Hg$_{24}$Pb$_{17}$Se$_{11}$ in Cm, #8
functional: r2SCAN
magnetic moment per atom: 0.00 Bohr magnetons per atom

Ta2CuZn3 in R-3m
functional: r2SCAN
formation energy: -0.12 eV/atom